* MnFeCoNi (P4mm): PBEsol (remark: doubtful) unit-cell parameter c 6.996 Å
* GeHf5N8 (Pm): PET-MAD-S 1.6 (machine-learned potential) E_f -1.45 eV/atom
* wurtzite AlN (P63mc), -0.5% uniaxial strain along [1-100]: PBEsol a-axis lattice constant 3.103 Å, unit-cell parameter c 4.989 Å, D_calc 3.261 g/cc, nearest-neighbor distance averaged over all atoms 1.888 Å, shortest Al–neighbor distance in the first coordination shell 1.888 Å, longest center-to-vertex distance in the Al coordination polyhedron 1.903 Å [measured: unstrained AlN (P63mc): density 3.25 g/cm³ (ceramic); unstrained AlN (wurtzite, P63mc): a = 3.11, c = 4.98 Å]
* ferroelectric LiNbO3, (0001) biaxial strain, ε∥ = +1.5%, ε⊥ = 0: PBE nearest-neighbor distance averaged over all atoms 1.938 Å, shortest Nb–neighbor distance in the first coordination shell 1.887 Å, longest center-to-vertex distance in the Nb coordination polyhedron 1.887 Å
* ReNbS2Te2, isolated sheet, under an in-plane biaxial strain of +2.4%: PBE theoretical minimum direct band gap 1.196 eV
* ZrSi4C5 (R3m): PET-OMat-S (machine-learned potential) E_f -0.10 eV/atom
* half-Heusler LuPtSb: r2SCAN (remark: doubtful: the gap is so narrow that the bands may be crossed or inverted) theoretical Eg 0.13 eV
* rutile GeO2 (P42/mnm), -1.2% uniaxial strain along [001]: PBEsol strain averaged over the two transverse directions 0.437 %
* ordered W0.6Mo0.4 (I4/mmm): PBEsol V/N 15.6 Å³/atom
* Ga3PAs2 (P3m1): PET-OMat-S (machine-learned potential) V/N 22.8 Å³/atom
* Ta2MnFe (P4/mmm): r2SCAN (remark: doubtful: it includes the strain energy of another functional's geometry) E_f -0.07 eV/atom
* InAgSi2O6 (I-42m): rSCAN (remark: doubtful: it includes the strain energy of another functional's geometry) E_f -1.94 eV/atom